Simulation summary

Formula, Symmetry, Functional, Result
Cd5(BO3)3F, Cm, r2SCAN shifted to the HSE06 gap, absorption threshold for vertical transitions at α = 1 μm⁻¹ 4.46 eV; calculated absorption onset energy minus bandgap 1.07 eV; absorption threshold for vertical transitions at α = 10 μm⁻¹ 5.51 eV; direct absorption coefficient at 589 nm 0.00 per μm; ideal PCE at 0.5 μm absorber thickness (direct transitions only) 0.1 %
MgZn2IrO6, R3, DFT-r2SCAN, hole effective mass in the ab plane 2.6 m₀; hole effective mass along c 2.3 m₀